First-principles data

Formula	Symmetry	Theory	Cr-site μ_spin magnitude (incl. SOC) [μ_B]
CrIrTe	Cmcm	r2SCAN+rVV10	2.49